Computed values

| formula | space group | theory | remark | highest Γ-point phonon frequency [cm⁻¹] |
|---|---|---|---|---|
| barium strontium sulfide (Ba2SrS3) | P-3m1 | r2SCAN+rVV10 | without LO-TO splitting | 252 |
| nickel cobalt oxide (NiCo2O6) | Cmce | r2SCAN+U+rVV10 | has imaginary modes; without LO-TO splitting | 650 |
| NaTb(SO4)2·H2O | P3121 | DFT (r2SCAN) | has imaginary modes; without LO-TO splitting | 3802 |
| gallium selenide (GaSe2) | P-1 | r2SCAN+rVV10 | without LO-TO splitting | 314 |
| ScAsO3 | C2/c | DFT (r2SCAN) | without LO-TO splitting | 756 |
| Am2Ge2O7 | Fd-3m | DFT (r2SCAN) | without LO-TO splitting | 689 |
| Al2CrO5 | C2/c | r2SCAN+U | without LO-TO splitting | 796 |
| BaSi6ON8 | Imm2 | DFT (r2SCAN) | without LO-TO splitting | 1157 |
| titanium copper germanide (TiCuGe) | Pnma | DFT (r2SCAN) | without LO-TO splitting | 288 |
| barium strontium iron oxide (Ba4SrFe5O15) | P4/mmm | r2SCAN+U | has imaginary modes; without LO-TO splitting | 503 |
| lutetium bismuth oxide (LuBiO3) | C2/c | DFT (r2SCAN) | without LO-TO splitting | 635 |
| NbOBr3 | P-421m | r2SCAN+rVV10 | without LO-TO splitting | 619 |
| bismuth manganese sulfide (Bi3MnS6) | P21/m | DFT (r2SCAN) | has imaginary modes; without LO-TO splitting | 373 |
| Ba3Sc2Bi4 | C2/m | r2SCAN+rVV10 | without LO-TO splitting | 235 |
| α-NaFeO2-type potassium bismuth sulfide | - | r2SCAN+rVV10 | without LO-TO splitting | 258 |
| FeGe4P4 | P1 | DFT (r2SCAN) | without LO-TO splitting | 419 |